Computed values

C4H14ClErO9 [C2/c] | HSE06 (remark: 4f levels left out) | calculated electronic band gap: 6.95 eV
Nb3FeTe6 [No. 182] | r2SCAN+rVV10 | N(EF) with SOC: 0.45 per eV per atom